{"compound": "manganese tungsten chloride (Mn3W2Cl12)", "space_group": "Cm", "method": "r²SCAN+U+rVV10", "density ρ [g/cm³]": 3.75, "formation energy ΔEcp relative to the most competing phases [meV atom⁻¹]": 39}